Crystal, System, Functional, Remark, "Specific surface energy (mean of both faces, relative to the crystal and free HCl and H2O at 0 K) [J m⁻²]", "Total-energy change per oxygen atom of the bare film replaced by 2 Cl, with uptake of HCl and release of H2O (exothermic if negative) [eV]", "Ionization energy shift with respect to the bare film (referenced to the bulk band edge, average of both faces) [eV]"
"substrate-free TiO2 film (tetragonal rutile, P42/mnm) with (001) orientation and 10 layers of cations", "2×2 surface cell, 84 Å², top and bottom faces each with 2 substitutions of 2 Cl for one O", one-shot HSE06 on r²SCAN+rVV10 orbitals and geometries, not checked against measurements, 0.70, -1.625, 2.17